First-principles data

monoclinic Fe<sub>8</sub>Co<sub>2</sub>Ga (C2/m, monoclinic)
functional: r2SCAN meta-GGA
density: 8.13 g/cm³
energy above competing phases: 45 meV/atom
cohesive energy: 4.60 eV/atom
states at Fermi level: 0.45 per eV per atom

ilmenite-type lithium niobate (R-3, rhombohedral)
functional: optB86b-vdW
density: 4.41 g/cm³
energy above competing phases: 26 meV/atom
measured: LiNbO3 (ilmenite, R3c): density = 4.628 g/cm³ (single crystal)

AuPO4 (C2/c)
functional: r2SCAN+rVV10
density: 6.00 g/cm³
energy above competing phases: -113 meV/atom
cohesive energy: 4.55 eV/atom

cubic Fe<sub>7</sub>Co (Im-3m, cubic)
functional: r2SCAN+rVV10
density: 8.14 g/cm³
energy above competing phases: 7 meV/atom
cohesive energy: 4.99 eV/atom
states at Fermi level: 0.73 per eV per atom

cubic Zr<sub>4</sub>Zn<sub>2</sub>O (Fd-3m, cubic)
functional: r2SCAN meta-GGA
density: 7.07 g/cm³
energy above competing phases: -10 meV/atom
cohesive energy: 5.13 eV/atom
states at Fermi level: 0.39 per eV per atom

tetragonal YZnAsO (P4/nmm, tetragonal)
functional: r2SCAN meta-GGA
density: 5.91 g/cm³
energy above competing phases: -27 meV/atom
cohesive energy: 4.86 eV/atom

monoclinic TlAgTe<sub>3</sub> (C2/c, monoclinic)
functional: r2SCAN meta-GGA
density: 6.91 g/cm³
energy above competing phases: 37 meV/atom
cohesive energy: 2.47 eV/atom

Zr3C2Bi (P63/mmc)
functional: r2SCAN meta-GGA
density: 8.33 g/cm³
energy above competing phases: -11 meV/atom
cohesive energy: 6.62 eV/atom
states at Fermi level: 0.32 per eV per atom

monoclinic TeBrO<sub>3</sub>F<sub>5</sub> (P2<sub>1</sub>/c, monoclinic)
functional: r2SCAN+rVV10
density: 4.01 g/cm³
energy above competing phases: 131 meV/atom
cohesive energy: 2.95 eV/atom

orthorhombic In<sub>2</sub>HfO<sub>5</sub> (Pnma, orthorhombic)
functional: r2SCAN meta-GGA
density: 7.91 g/cm³
energy above competing phases: 109 meV/atom
cohesive energy: 5.64 eV/atom

cubic Sc<sub>4</sub>Os<sub>7</sub>Ge<sub>6</sub> (Im-3m, cubic)
functional: r2SCAN meta-GGA
density: 12.02 g/cm³
energy above competing phases: 29 meV/atom
cohesive energy: 6.14 eV/atom
states at Fermi level: 0.87 per eV per atom

monoclinic Cr<sub>2</sub>TiTe<sub>4</sub> (C2/m, monoclinic)
functional: r2SCAN+rVV10
density: 6.30 g/cm³
energy above competing phases: -6 meV/atom
cohesive energy: 3.81 eV/atom
states at Fermi level: 0.17 per eV per atom